Simulation summary

According to PBEsol ΔSCF on r2SCAN+rVV10 geometries, a surface Hf atom (bonded to 5 O, and to C of the adsorbate; 1.8 Å below the adsorbate-free surface's top heavy atom) beside intact adsorbed CF2 on hydroxyl-covered monoclinic HfO2(-111) with OH densities of 2.3 nm⁻² (terminal) and 2.3 nm⁻² (bridging) (adsorbate coverage of 0.76 per nm²) (remark: its lab check passed, but had no case like this; at best metastable, as a reacted form is lower; a bond of the surface opens; less sure for a transition metal in a compound) has a core-level Hf 4f7/2 binding-energy shift (relative to the substrate's own line) of -0.04 eV.